- cobalt chloride, sheet: revPBE ionization energy 6.02 eV
- GaSb<sub>3</sub>SeTe<sub>5</sub>, sheet: DFT (PBE) (remark: doubtful) ionization energy 4.83 eV
- ordered TlAl<sub>0.5</sub>Ga<sub>0.5</sub>SeTe, sheet: DFT (PBE) (remark: doubtful) ionization energy 5.45 eV
- BiAs<sub>5</sub>Se<sub>2</sub>Te<sub>7</sub>, sheet: DFT (r2SCAN) ionization energy 5.16 eV
- PtSSe, sheet: hybrid DFT (HSE06) (remark: doubtful) ionization energy 6.24 eV
- Ge2SbAlS5, sheet, +0.8% biaxial strain in its plane: DFT (PBEsol) (remark: doubtful) ionization energy 4.95 eV
- GaSbS<sub>3</sub>, sheet: HSE03 (remark: doubtful) ionization energy 5.51 eV
- HfSn2SSe5, sheet, -0.75% biaxial strain in its plane: DFT (LDA) ionization energy 5.89 eV
- ordered ZrPCl<sub>0.5</sub>Br<sub>0.5</sub>, sheet: DFT (PBEsol) (remark: doubtful) ionization energy 4.11 eV
- platinum diselenide, sheet, keeping the PtS<sub>2</sub> lattice: DFT (PBEsol) ionization energy 5.28 eV
- MoSSe, sheet, biaxial strain ε<sub>∥</sub> = +1.5%: DFT (LDA) (remark: doubtful) ionization energy 5.63 eV
- tungsten disulfide, sheet: DFT (PBE) ionization energy 5.69 eV
- Hf2SnS3Se3, sheet: DFT (PBEsol) ionization energy 5.98 eV
- ordered Hf<sub>0.5</sub>Zr<sub>0.5</sub>S<sub>2</sub>, sheet, +3% in-plane uniaxial strain perpendicular to the shortest lattice vector: PBE0@PBE ionization energy 7.34 eV
- ordered Sb<sub>2</sub>S<sub>1.5</sub>Se<sub>0.5</sub>Te, sheet, uniaxially strained by +4% along a shortest lattice vector, transverse dimensions unchanged: SCAN (remark: doubtful) ionization energy 5.47 eV
- MnI2, sheet: DFT (PBE) (remark: not the ground state) ionization energy 5.50 eV
- germanium selenide, sheet, biaxial strain ε<sub>∥</sub> = +3%: DFT (PBEsol) ionization energy 4.75 eV
- Bi<sub>3</sub>AsSe<sub>6</sub>, sheet, uniaxially strained by +4.8% along a shortest lattice vector, transverse dimensions unchanged: DFT (r2SCAN) (remark: doubtful) ionization energy 6.23 eV
- MgH2O2, sheet: DFT (PBEsol) ionization energy 4.48 eV
- ZrSnS<sub>4</sub>, sheet: DFT (PBE) ionization energy 6.58 eV
- ordered WSe<sub>1.5</sub>S<sub>0.5</sub>, sheet: DFT (PBEsol) (remark: doubtful) ionization energy 5.12 eV
- Pt3TeSSe4, sheet, +0.8% uniaxial strain along a shortest lattice vector: DFT (PBE) (remark: doubtful) ionization energy 5.75 eV
- W2S3Se, sheet: PBEsol+SOC (remark: doubtful) ionization energy 5.15 eV
- ordered W<sub>0.5</sub>Mo<sub>0.5</sub>Se<sub>1.5</sub>Te<sub>0.5</sub>, sheet, uniaxial strain ε<sub>xx</sub> = +1.5%, x ∥ shortest lattice vector: DFT (PBEsol) (remark: doubtful) ionization energy 5.35 eV